DFT results

Within DFT (LDA), a (11$\bar{2}$0) slab of Au$_2$GeSb [R$\bar{3}$m] (t$_{film}$ = 4.0 Å) (remark: doubtful) is found to have a work function φ of 4.65 eV.